First-principles data

Ag3Sn4 in C2/m; r2SCAN; electronic density of states near the Fermi level (within about 0.2 eV) 0.364 states/eV per atom
PbO2 in I4/m; TASK; theoretical smallest direct gap 1.145 eV
Hf2MoGa5 in I4/mmm, neutral nitrogen interstitial, 32-atom cell, from the pure elements; r2SCAN+SOC (remark: doubtful: it includes the strain energy of another functional's geometry); defect formation energy 0.2 eV
MgPSe3 in R-3, free-standing 2D crystal, 2 layers; r2SCAN+D3(BJ); energy of cleavage 0.3 J m⁻²
(100)-oriented In2GaAs3 surface in Cmc21, 4.1 Å film; r2SCAN; theoretical smallest direct gap 2.357 eV
Ta5Ru in P4/mmm; MS-PBEl; theoretical energy gap 0.0 eV
(100)-oriented Y2Al3Si2 surface in C2/m, 14.9 Å film; r2SCAN; average nearest-neighbor distance 2.653 Å; distance between the top and bottom atomic planes of the slab 13.39 Å; separation of the closest pair of atoms 2.357 Å
CaOBr in C2/m, sheet, 2 layers; LDA; electron affinity (EA) 5.2 eV
ordered Hf0.625Zr0.375N in P2/m, carbon atom occupying a nitrogen lattice site (site 1 of 4), 12.5% C; LDA; electronic density of states near the Fermi level (within about 0.4 eV) 0.278 states/eV per atom
CoSI in C2/m, free-standing 2D crystal, 1 layer; rev-vdW-DF2; theoretical energy gap 0.4 eV
HMnCl3, indium atom occupying a manganese lattice site in a sheet, 1 in 6; r2SCAN (remark: not the ground state); theoretical widest band gap in the vicinity of the Fermi level 1.320 eV; theoretical ε(lowest unoccupied) − ε(highest occupied) 0.647 eV
MnPd2Ga in P4/mmm, neutral gallium on the palladium site, 32-atom cell, from the pure elements; HSE06 (remark: doubtful: it includes the strain energy of another functional's geometry); defect formation energy 1.7 eV
(110)-oriented chalcopyrite LiAlTe2 surface, 20.2 Å film; LDA; electron affinity (EA) 3.7 eV
TiZnIn2 in P4/mmm; HSE06; second-order elastic constant C33 166.8 GPa; second-order elastic constant C44 48.70 GPa; polycrystalline Poisson's ratio ν (Hill average) 0.260
PdNi2Si2 in P4/mbm; r2SCAN; bulk modulus 203 GPa
Hf8C4N3 in C2/m; r2SCAN+SOC; electronic density of states near the Fermi level (within about 0.4 eV) 0.229 states/eV per atom